Task: estimate the DFT (PBEsol) result for a neutral Ge monovacancy in hexagonal germanium dioxide (27 atoms/cell).
Answer: net spin moment of the cell 4 μB

Task: estimate the DFT (PBE) result for GaScAl2O6 [P2_1/c].
Answer: hole mass (harmonic mean over directions) 1.341 m_e, shear modulus (Hill average) 41.70 GPa, Young's modulus (Hill average) 115.4 GPa and highest zone-centre vibration of the computed cell 771.1 cm⁻¹

Q: What does DFT (PBEsol) give for GaVC2 (11-20) [P3m1] (slab thickness = 5.1 Å)?
A: The mean distance to the nearest neighbour is 1.857 Å, the distance between the film's outermost nuclei is 3.943 Å and the shortest distance between two atoms is 1.528 Å.

Q: What does DFT (PBE) give for Ga2Al2SiO8 [Cm]?
A: The mean distance from Ga to its 4 nearest neighbours is 1.905 Å.

Q: What does DFT-LDA give for the (11-20) surface of CdZnTe2 [R3m] (8.9 Å film)?
A: The electron affinity is 3.9 eV.

Task: estimate the DFT (PBEsol) result for Cu on the Li site in Li3Ag [P6_3/mmc] (substitution level 1/18).
Answer: substitution energy 0.2 eV

Q: What does r2SCAN meta-GGA give for a neutral Ru vacancy in RuCuAl4 [R-3m] (24-atom cell, from the pure elements)?
A: The formation energy is 1.8 eV.

Task: estimate the PET-OMAD-S (machine-learned potential) result for ordered SnS0.5Te0.5 (11-20) [R-3m] (slab thickness = 4.3 Å).
Answer: surface energy 0.2 J/m2

Q: What does r2SCAN meta-GGA give for K2TaNbO6 [Imm2]?
A: The volume is 13 Å³/atom.

Task: estimate the DFT (PBE) result for N on the O site (site 1 of 6) in ordered Hf0.25Zr0.75O2 [Amm2] (12.5% N doping).
Answer: net spin moment of the cell 1 μB and largest spin moment on one atom 0.531 μB

Q: What does HSE06 hybrid DFT give for ordered PbSe0.6Te0.4 (100) [C2/m] (slab thickness = 6.5 Å)?
A: The electron affinity is 4.1 eV.

Task: estimate the MACE-MPA-0 (machine-learned potential) result for BiSi2NbO8 [I-4m2].
Answer: shear modulus (Hill average) 61.70 GPa, Young's modulus (Hill average) 165.7 GPa, elastic constant C11 273.0 GPa, elastic constant C12 74.27 GPa, elastic constant C13 134.5 GPa and elastic constant C33 413.2 GPa

Task: estimate the r2SCAN+rVV10 result for Fe3CoPdNi (010) [Amm2] (slab thickness = 3.7 Å).
Answer: work function 4.5 eV

Q: What does DFT (PBE) give for Li3AgF4 [Im-3m]?
A: The volume is 11 Å³/atom.

Task: estimate the PBE+D3(BJ) result for an ultrathin sheet of SiV2MoO10 [P-4] (2-layer slab).
Answer: theoretical band gap 1.8 eV

Task: estimate the r2SCAN meta-GGA result for Si substituting for Al in YAlPAs [Pmm2] (10% Si).
Answer: lattice constant a 4.073 Å, lattice constant b 4.140 Å, lattice constant c 6.289 Å, mean distance from the doped site to its 4 nearest neighbours 2.349 Å and change in volume per atom -0.837 %

Task: estimate the HSE03 result for Mg2CdZnTeSO2 [Pm].
Answer: theoretical band gap 0.5 eV

Task: estimate the rVV10 result for As on the Te site (site 4 of 5) in W2Mo2Te5SSe2 [Cm] (substitution level 1/10).
Answer: theoretical widest gap near the Fermi level 0.447 eV and theoretical gap between filled and empty levels 0.000 eV

Q: What does PBE0@PBE give for GaPN2O (010) [Cm] (slab thickness = 8.8 Å)?
A: The electron affinity is 3.4 eV.

Task: estimate the DFT-LDA result for a neutral Al vacancy in InAlPSb [Pmm2] (32-atom cell) (remark: doubtful: the moment doesn't fit the electron count, so bands are partly filled on this k-mesh).
Answer: net spin moment of the cell 0.760 μB and largest spin moment on one atom 0.137 μB

Task: estimate the r2SCAN+D3(BJ)-ATM result for WNbS3Te [P3m1] (remark: doubtful).
Answer: density of states within about 0.4 eV of the Fermi level 0.457 states/eV per atom

Task: estimate the PW91 result for a neutral Ga monovacancy (site 2 of 3) in Ga3Al3PSb5 [P3m1] (36-atom cell, μi = μi(pure element)) (remark: doubtful: it includes the strain energy of another functional's geometry).
Answer: formation energy 1.4 eV

Task: estimate the rev-vdW-DF2 result for SnGeSeTe [Pmn21].
Answer: bulk modulus 28 GPa

Task: estimate the DFT-LDA result for an ultrathin sheet of Nb2MoWSe8 (remark: doubtful: it includes the strain energy of another functional's geometry).
Answer: energy of mixing from NbWSe4 and NbMoSe4 as such sheets -1.683 meV/atom

Task: estimate the DFT-LDA result for the (100) surface of Al3In [I4/mmm] (4.2 Å film) (remark: doubtful: it includes the strain energy of another functional's geometry).
Answer: surface energy 0.9 J/m2

Q: What does revPBE give for an ultrathin sheet of MoReS4 (+1.6% in-plane biaxial strain)?
A: The density of states within about 0.4 eV of the Fermi level is 0.455 states/eV per atom.

Task: estimate the SCAN result for In5AlN4P2 [Cm] (remark: doubtful: it includes the strain energy of another functional's geometry).
Answer: formation energy -0.2 eV/atom

Q: What does PET-MAD-S 1.6+D3(BJ) (machine-learned potential) give for an ultrathin sheet of MoSSe [P6_3mc] (3-layer slab)?
A: The cleavage energy is 0.5 J/m2.

Q: What does rVV10 give for a neutral O monovacancy (site 3 of 6) in NbZr3O8 [Pmm2] (24-atom cell, μi = μi(pure element)) (remark: doubtful: it includes the strain energy of another functional's geometry)?
A: The formation energy is 5.4 eV.

Task: estimate the HSEsol result for BaScO2I [Cmcm].
Answer: theoretical band gap 4.1 eV

Task: estimate the SevenNet-l3i5 (machine-learned potential) result for Hf3CoNiSi3 [Cmc21].
Answer: shear modulus (Hill average) 68.41 GPa, Young's modulus (Hill average) 182.1 GPa, highest zone-centre vibration of the computed cell 389.7 cm⁻¹, energy of mixing from Hf3Co2Si3 and Hf3Ni2Si3 in the Cmcm structure -1.639 meV/atom, Poisson's ratio (Hill average) 0.331 and longitudinal speed of sound in a polycrystal 5.194 km/s

Task: estimate the DFT (PBE) result for a neutral Li-on-Mg antisite (site 7 of 7) in LiMg14Sn [Amm2] (32 atoms/cell).
Answer: density of states within about 0.4 eV of the Fermi level 0.333 states/eV per atom